Simulation summary

ZrRu5Al4 (P4/mmm)
functional: r²SCAN
elastic stiffness constant C11: 338 GPa
elastic stiffness constant C12: 145 GPa
elastic stiffness constant C13: 142 GPa
elastic stiffness constant C33: 361 GPa
elastic stiffness constant C44: 90.1 GPa
elastic stiffness constant C66: 108 GPa

Y2NbRu5B2 (P4/mbm)
functional: r²SCAN
elastic stiffness constant C11: 346 GPa
elastic stiffness constant C12: 167 GPa
elastic stiffness constant C13: 126 GPa
elastic stiffness constant C33: 386 GPa
elastic stiffness constant C44: 93.7 GPa
elastic stiffness constant C66: 115 GPa

TiRhSi (Pnma)
functional: r²SCAN
elastic stiffness constant C11: 301 GPa
elastic stiffness constant C12: 143 GPa
elastic stiffness constant C13: 125 GPa
elastic stiffness constant C22: 293 GPa
elastic stiffness constant C23: 171 GPa
elastic stiffness constant C33: 356 GPa

Gd3SbO7 (Cmcm)
functional: r²SCAN
elastic stiffness constant C11: 249 GPa
elastic stiffness constant C12: 100 GPa
elastic stiffness constant C13: 107 GPa
elastic stiffness constant C22: 287 GPa
elastic stiffness constant C23: 119 GPa
elastic stiffness constant C33: 302 GPa

MnSeO4·5H2O (P-1)
functional: r2SCAN+U+rVV10
elastic stiffness constant C24: 0.9 GPa
elastic stiffness constant C25: -4.1 GPa
elastic stiffness constant C26: -3.8 GPa
elastic stiffness constant C34: -3.8 GPa
elastic stiffness constant C35: -3.9 GPa
elastic stiffness constant C36: -2.0 GPa

La3Ag2Ga4 (C2/m)
functional: r²SCAN
elastic stiffness constant C46: -4.8 GPa

Ca2NiPt3Al4 (P-4m2)
functional: r²SCAN
elastic stiffness constant C11: 135 GPa
elastic stiffness constant C12: 76.4 GPa
elastic stiffness constant C13: 106 GPa
elastic stiffness constant C33: 145 GPa
elastic stiffness constant C44: 34.7 GPa
elastic stiffness constant C66: 13.4 GPa

YBi4S7 (Cm)
functional: r2SCAN+rVV10
elastic stiffness constant C11: 64.2 GPa
elastic stiffness constant C12: 48.7 GPa
elastic stiffness constant C13: 30.5 GPa
elastic stiffness constant C22: 81.9 GPa
elastic stiffness constant C23: 26.5 GPa
elastic stiffness constant C33: 55.8 GPa

Ba4Sr4Mg (I4/m)
functional: r²SCAN
elastic stiffness constant C16: -0.4 GPa

Mn2Zr3Se8 (C2/m)
functional: r2SCAN+rVV10
elastic stiffness constant C44: 21.0 GPa
elastic stiffness constant C55: 25.0 GPa
elastic stiffness constant C66: 22.9 GPa
elastic stiffness constant C15: 6.9 GPa
elastic stiffness constant C25: -0.7 GPa
elastic stiffness constant C35: -1.0 GPa

PdCrS2 (P6_3/mmc)
functional: r²SCAN
elastic stiffness constant C11: 121 GPa
elastic stiffness constant C12: 31.5 GPa
elastic stiffness constant C13: 48.7 GPa
elastic stiffness constant C33: 412 GPa
elastic stiffness constant C44: 26.9 GPa

Ru4Ga3Al (Pmmm)
functional: r²SCAN
elastic stiffness constant C44: 81.4 GPa
elastic stiffness constant C55: 130 GPa
elastic stiffness constant C66: 129 GPa